Simulation summary

When AcNi2Si2 [C2/c] is calculated with r2SCAN, the rms Fermi velocity is 4.00 10⁵ m/s and the intermediate-to-minimum plasma frequency ratio is 1.46.

We ran r2SCAN on lacunar spinel GaTa4Se8 and found that its rms Fermi velocity is 1.52 10⁵ m/s, its Drude plasma frequency for E ∥ a is 1.28 eV, its plasma frequency along the b axis is 1.28 eV and its c-axis plasma energy ħω_p is 1.28 eV.

We ran r2SCAN on Cu3Au-type Zr3In and found that its rms Fermi velocity is 4.28 10⁵ m/s, its Drude plasma frequency for E ∥ a is 3.81 eV, its plasma frequency along the b axis is 3.81 eV and its c-axis plasma energy ħω_p is 3.81 eV.

When Sr2Nb5O9 [P4/mmm, no. 123] is calculated with r2SCAN, the rms Fermi velocity is 5.72 10⁵ m/s, the Drude plasma frequency for E ∥ a is 3.66 eV, the plasma frequency along the b axis is 3.66 eV and the c-axis plasma energy ħω_p is 1.33 eV.

When Au2GeP2 [C2/m, no. 12] is calculated with r2SCAN, the rms Fermi velocity is 4.71 10⁵ m/s, the Drude plasma frequency for E ∥ a is 2.75 eV, the plasma frequency along the b axis is 2.71 eV and the c-axis plasma energy ħω_p is 3.13 eV.

We ran r2SCAN on Sc3SiC3 [Cmcm, no. 63] and found that its rms Fermi velocity is 3.61 10⁵ m/s, its Drude plasma frequency for E ∥ a is 1.76 eV, its plasma frequency along the b axis is 1.52 eV and its c-axis plasma energy ħω_p is 3.72 eV.

We ran r2SCAN on Ta4CN3 [Pm-3m, no. 221] and found that its rms Fermi velocity is 9.87 10⁵ m/s, its Drude plasma frequency for E ∥ a is 9.66 eV, its plasma frequency along the b axis is 9.66 eV and its c-axis plasma energy ħω_p is 9.66 eV.

We ran r2SCAN on Ti5Re4Al [P4/mmm] and found that its rms Fermi velocity is 4.69 10⁵ m/s, its Drude plasma frequency for E ∥ a is 5.50 eV, its plasma frequency along the b axis is 5.50 eV and its c-axis plasma energy ħω_p is 2.98 eV.

When ScHfN2 [R-3m] is calculated with r2SCAN, the rms Fermi velocity is 9.42 10⁵ m/s, the Drude plasma frequency for E ∥ a is 6.54 eV, the plasma frequency along the b axis is 6.54 eV and the c-axis plasma energy ħω_p is 6.81 eV.

When BaRhP [P213] is calculated with r2SCAN, the rms Fermi velocity is 4.16 10⁵ m/s, the Drude plasma frequency for E ∥ a is 2.29 eV, the plasma frequency along the b axis is 2.29 eV and the c-axis plasma energy ħω_p is 2.29 eV.

When CaPd2As [Pnma, no. 62] is calculated with r2SCAN, the rms Fermi velocity is 3.36 10⁵ m/s, the Drude plasma frequency for E ∥ a is 2.32 eV, the plasma frequency along the b axis is 3.26 eV and the c-axis plasma energy ħω_p is 1.80 eV.

When NbPd2 [Immm, no. 71] is calculated with r2SCAN, the rms Fermi velocity is 6.08 10⁵ m/s, the Drude plasma frequency for E ∥ a is 7.07 eV, the plasma frequency along the b axis is 6.14 eV and the c-axis plasma energy ħω_p is 4.47 eV.

We ran r2SCAN on TaNi7 [I4/mmm, no. 139] and found that its rms Fermi velocity is 1.68 10⁵ m/s, its Drude plasma frequency for E ∥ a is 3.11 eV, its plasma frequency along the b axis is 3.11 eV and its c-axis plasma energy ħω_p is 2.47 eV.

We ran r2SCAN on Ni2Ir [Immm, no. 71] and found that its rms Fermi velocity is 3.96 10⁵ m/s, its Drude plasma frequency for E ∥ a is 6.74 eV, its plasma frequency along the b axis is 4.57 eV and its c-axis plasma energy ħω_p is 4.81 eV.

We ran r2SCAN on Sc3ZrN4 [Cmmm, no. 65] and found that its rms Fermi velocity is 8.62 10⁵ m/s, its Drude plasma frequency for E ∥ a is 5.13 eV, its plasma frequency along the b axis is 4.92 eV and its c-axis plasma energy ħω_p is 5.15 eV.

We ran r2SCAN on GaSn2Bi [I-42d, no. 122] and found that its rms Fermi velocity is 5.59 10⁵ m/s, its Drude plasma frequency for E ∥ a is 1.48 eV, its plasma frequency along the b axis is 1.48 eV and its c-axis plasma energy ħω_p is 1.46 eV.

When Pd4Cu3Al2 [P-3m1, no. 164] is calculated with r2SCAN, the rms Fermi velocity is 9.92 10⁵ m/s, the Drude plasma frequency for E ∥ a is 6.77 eV, the plasma frequency along the b axis is 6.77 eV and the c-axis plasma energy ħω_p is 3.94 eV.

When MoAl3 [Immm, no. 71] is calculated with r2SCAN, the rms Fermi velocity is 3.94 10⁵ m/s, the Drude plasma frequency for E ∥ a is 2.81 eV, the plasma frequency along the b axis is 3.18 eV and the c-axis plasma energy ħω_p is 3.10 eV.

We ran r2SCAN on Hf2GaN [P63/mmc] and found that its rms Fermi velocity is 6.17 10⁵ m/s, its Drude plasma frequency for E ∥ a is 4.65 eV, its plasma frequency along the b axis is 4.65 eV and its c-axis plasma energy ħω_p is 3.77 eV.

When TaGa [Cmcm] is calculated with r2SCAN, the rms Fermi velocity is 5.74 10⁵ m/s, the Drude plasma frequency for E ∥ a is 3.03 eV, the plasma frequency along the b axis is 3.47 eV and the c-axis plasma energy ħω_p is 3.59 eV.

We ran r2SCAN on ZrRh6Zn [P4/mmm, no. 123] and found that its rms Fermi velocity is 4.22 10⁵ m/s, its Drude plasma frequency for E ∥ a is 4.91 eV, its plasma frequency along the b axis is 4.91 eV and its c-axis plasma energy ħω_p is 4.79 eV.

We ran r2SCAN on Zr2Ni2In [P4/mbm, no. 127] and found that its rms Fermi velocity is 3.72 10⁵ m/s.

We ran r2SCAN on ScNiCu [Pnma, no. 62] and found that its rms Fermi velocity is 3.94 10⁵ m/s, its Drude plasma frequency for E ∥ a is 3.91 eV, its plasma frequency along the b axis is 4.76 eV and its c-axis plasma energy ħω_p is 3.11 eV.

We ran r2SCAN on yttrium platinum borocarbide [I4/mmm, no. 139] and found that its rms Fermi velocity is 5.69 10⁵ m/s, its Drude plasma frequency for E ∥ a is 4.98 eV, its plasma frequency along the b axis is 4.98 eV and its c-axis plasma energy ħω_p is 5.16 eV.

We ran r2SCAN on Pt3Al [P4/mbm] and found that its rms Fermi velocity is 3.99 10⁵ m/s, its Drude plasma frequency for E ∥ a is 4.08 eV, its plasma frequency along the b axis is 4.08 eV and its c-axis plasma energy ħω_p is 3.36 eV.

When Cu5GeP [P4/mmm] is calculated with r2SCAN, the rms Fermi velocity is 8.37 10⁵ m/s, the Drude plasma frequency for E ∥ a is 6.26 eV, the plasma frequency along the b axis is 6.26 eV and the c-axis plasma energy ħω_p is 5.56 eV.

We ran r2SCAN on Sc2RhGa [P4/mmm, no. 123] and found that its rms Fermi velocity is 5.27 10⁵ m/s, its Drude plasma frequency for E ∥ a is 4.57 eV, its plasma frequency along the b axis is 4.57 eV and its c-axis plasma energy ħω_p is 4.79 eV.

We ran r2SCAN on YHf3N4 [R-3m, no. 166] and found that its rms Fermi velocity is 9.08 10⁵ m/s, its Drude plasma frequency for E ∥ a is 7.11 eV, its plasma frequency along the b axis is 7.11 eV and its c-axis plasma energy ħω_p is 6.49 eV.

When Nb2AuAl3 [P4/mmm, no. 123] is calculated with r2SCAN, the rms Fermi velocity is 5.72 10⁵ m/s, the Drude plasma frequency for E ∥ a is 4.09 eV, the plasma frequency along the b axis is 4.09 eV and the c-axis plasma energy ħω_p is 4.90 eV.

When Y4AlN3 [P63/mmc] is calculated with r2SCAN, the rms Fermi velocity is 5.61 10⁵ m/s, the Drude plasma frequency for E ∥ a is 4.17 eV, the plasma frequency along the b axis is 4.17 eV and the c-axis plasma energy ħω_p is 1.03 eV.

When Ti3Ge [Cmcm, no. 63] is calculated with r2SCAN, the rms Fermi velocity is 2.11 10⁵ m/s, the Drude plasma frequency for E ∥ a is 1.84 eV, the plasma frequency along the b axis is 1.65 eV and the c-axis plasma energy ħω_p is 1.87 eV.

We ran r2SCAN on Rh2TiSi [I4/mmm, no. 139] and found that its rms Fermi velocity is 4.11 10⁵ m/s, its Drude plasma frequency for E ∥ a is 1.95 eV, its plasma frequency along the b axis is 1.95 eV and its c-axis plasma energy ħω_p is 4.60 eV.